Calculated properties

With r²SCAN+rVV10, we obtain for KNO2 in P21/c a magnetic moment of 0.0 Bohr magnetons per atom.
With VASP (HSE06 single points, Freysoldt), we obtain for threefold vacancy in HfO2, 4.9 nm on 3.38 nm of SiO2 a binding energy E$_b$ of 0.000 eV, a MW of 4.75 V, a log₁₀(retention time/s) of 7.84 and a log10 of the erase time in seconds of 0.127.
With r²SCAN+rVV10, we obtain for Yb3Ag2Te4 in F-43m a calculated E$_{gap}$ of 0.0 eV.
Calculations on lithium monoboride (LiB) in No. 194 with PBE yield a crystallographic density D$_x$ of 1.36 g/cm³, an energy above the lowest-energy combination of other phases of -11 meV atom⁻¹, an atomization energy per atom of 4.10 eV/atom and a DOS at the Fermi level of 0.18 per eV per atom.
With HSE (33% exact exchange) defect energies in mass action, we obtain for a crystal of GaAs with beryllium doping of 10^18.3 per cm³, thermally annealed at 575 °C following 575 °C growth at anion share 0.5 under hydrogen at 10^−0.5 bar a log10 p (cm^-3) of 18.30, a log10 dopant solubility [cm^-3] of 19.47 and a dopant supersaturation of -0.402 eV.
With learned potential, on a structure that it relaxed and DFT didn't, we obtain for a (001)-oriented surface of LiMgHfPd in No. 129 a nitrogen adatom adsorption energy E$_{ad}$ predicted by an ML potential on its own relaxed structure of -1.05 eV.
Calculations on TiSiSe in I4/mmm with r²SCAN+rVV10 (remark: the magnetic order is undecided) yield a magnetic moment of 0.1 Bohr magnetons per atom.
With r²SCAN, we obtain for Ba$_4$Ta$_2$O$_9$ in No. 174 a crystallographic density D$_x$ of 6.54 g/cm³, an energy above the lowest-energy combination of other phases of 25 meV atom⁻¹ and an atomization energy per atom of 6.49 eV/atom.